Q: What does PBE give for the (11-20) face of trigonal Al3P2As (P3m1) (3.9 Å film)?
A: The ionization potential is 5.9 eV.

Task: estimate the PW91 result for a (101) slab of HfO2 (about 9 Å thick, with Se for the outermost O).
Answer: ionization potential 5.9 eV